Calculated properties

At the GGA-PBEsol level, Ga<sub>2</sub>NP in Cm, no. 8 (under uniaxial strain of -1% in the [100] direction) shows a first-shell P bond distance (max.) of 2.390 Å and a mean strain normal to the load axis of 0.247 %.
According to GGA-PBE, GaBP<sub>2</sub> in R3m, no. 160 ((0001) in-plane biaxial strain of +2%, no out-of-plane cell relaxation) has a frequency of the lowest Γ-point optical mode (negative values denote imaginary frequencies) of 130.6 cm^-1.
According to WC, ZnBi<sub>2</sub>SiO<sub>6</sub> in R3, no. 146 has a calculated minimum direct band gap of 3.047 eV.
According to GGA-PBE, Cu<sub>3</sub>Ge in P-6m2, no. 187 (+1.5% (0001) biaxial strain) (remark: doubtful) has a strain energy E<sub>s</sub> of 3.172 meV/atom.